## Si: silicon with 1 C, 1 O and 2 Si added, structure 8dbcda
DFT-r2SCAN results
energy referenced to the starting point: -1.17 eV